Simulation summary

1. NbO (niobium monoxide) (Pm3̄m): anisotropic Eliashberg theory in r²SCAN Tc (anisotropic Eliashberg, r2SCAN) 3.2 K [observed: superconducting temperature = 1.2 K (NaCl-related, ordered vacancies)]